Computed values

We ran TASK on the F-decorated V_N near the interface between Si₃N₄ and the polar Al₀.₂₅Ga₀.₇₅N surfaces (1.4 Å into Al₀.₂₅Ga₀.₇₅N from its metal-face (0001) plane, which forms interface 1 with Si₃N₄) (remark: one site in one model; the same calculation in HSE06 missed its lab check) and found that its transition level above valence band of Al0.25Ga0.75N (+2/0) is 2.53 eV.
We ran DFT-r2SCAN on an Al vacancy near the SiO₂/Al₀.₂₅Ga₀.₇₅N interface, polar faces of Al₀.₂₅Ga₀.₇₅N (in Al₀.₂₅Ga₀.₇₅N, 3.9 Å from interface 2 (Al₀.₂₅Ga₀.₇₅N (0001̄), N face, against SiO₂), 4 N neighbours) (remark: one site in one model; a metastable level in HSE06; the same calculation in HSE06 missed its lab check) and found that its transition level above valence band of Al0.25Ga0.75N (0/-1) is 1.27 eV.
When interstitial O in the near-interface region of the Al₂O₃/Al₀.₂₅Ga₀.₇₅N(0001) system (3.8 Å into amorphous Al₂O₃ from interface 1 (Ga face, (0001), of Al₀.₂₅Ga₀.₇₅N against Al₂O₃), bonded to 2 Al + 1 O at charge 0 and to 3 Al at charge -2) is calculated with DFT-HSE06 (remark: one site in one model; this method missed its lab check), the transition level above valence band of Al0.25Ga0.75N (0/-2) is 1.57 eV, the transition level below conduction band of Al0.25Ga0.75N (0/-2) is 2.15 eV, the transition level above valence band of amorphous Al2O3 (0/-2) is 2.10 eV and the transition level below conduction band of amorphous Al2O3 (0/-2) is 3.34 eV.